crystal; space group; case; functional; calculated band gap [eV]
Ga2 Li2 Se3 Te1; #5; under biaxial strain of -1% in the (010) plane; HSE06; 3.0
ordered Cs1.5Rb0.5S; #115; at a pressure of 0.5 GPa; PBE0-1/3; 4.1
CrB4; Immm; -0.8% uniaxial strain along [100]; HSE06; 0.0
Cd2 Hg2 Mg1 S5; #160; -; r2SCAN; 0.8